r2SCAN run on La₃O₆Y (R3̄), (213̄4) slab, top layer LaO, then LaO and La₂Y₂O₈ finished: outer atoms move out from slab middle (O) = -0.14 Å, outer atoms move out from slab middle (La) = -0.23 Å
r2SCAN run on Ni₆PbY₁₂ (Im3̄), (211) slab, top layer Y, then a half layer of Y and Ni finished: outer atoms move out from slab middle (Y) = -0.16 Å
r2SCAN run on Zr3Pd4Bi2Sb2 (I-42m), (101) surface, ending in half a plane of Bi over Pd finished: outer atoms move out from slab middle (Bi) = -0.14 Å
r2SCAN run on Au₂Mn (I4/mmm), (101) slab, top layer Au, then Mn finished: outer atoms move out from slab middle (Au) = -0.06 Å
r2SCAN run on Ca₄O₉Ru₂ (P2₁/c), (100) slab, top layer a half layer of Ca, then O and Ca finished: outer atoms move out from slab middle (Ca) = -0.11 Å
r2SCAN run on GdBe13 (Fm-3c), (100) surface, ending in half a plane of Gd over 2 Be finished: outer atoms move out from slab middle (Gd) = -0.05 Å
r2SCAN run on GdCd2 (P6/mmm), (0001) surface, ending in half a plane of Gd over 2 Cd finished: outer atoms move out from slab middle (Gd) = -0.35 Å
r2SCAN run on I₂O₈U (P2₁/c), (011) slab, top layer I, then O finished: outer atoms move out from slab middle (I) = 0.37 Å